First-principles data

Calculations on CaLaPd2P2 [No. 164] with r2SCAN yield a permittivity at 633 nm (ε1) of 3.2 and a permittivity at 633 nm (ε2) of 9.8.
With r2SCAN, we obtain for Mg2CoB6 [No. 55] a permittivity at 633 nm (ε1) of 10 and a permittivity at 633 nm (ε2) of 13.
With r2SCAN, we obtain for GdRh3B2 [No. 191] a permittivity at 633 nm (ε1) of -2.5 and a permittivity at 633 nm (ε2) of 16.
Calculations on Y2RhCu2 [No. 12] with r2SCAN yield a permittivity at 633 nm (ε1) of -3.0 and a permittivity at 633 nm (ε2) of 18.
With r2SCAN, we obtain for Sm2Pt6P3 [I41/amd] a permittivity at 633 nm (ε1) of 2.1 and a permittivity at 633 nm (ε2) of 18.
With r2SCAN, we obtain for BaMg2Zn2Ge2 [No. 166] a permittivity at 633 nm (ε1) of 6.4 and a permittivity at 633 nm (ε2) of 23.
With r2SCAN, we obtain for YPd6Cu6 [No. 71] a permittivity at 633 nm (ε1) of -5.4 and a permittivity at 633 nm (ε2) of 19.
With r2SCAN, we obtain for MgPdAs [No. 129] a permittivity at 633 nm (ε1) of 0.76 and a permittivity at 633 nm (ε2) of 3.6.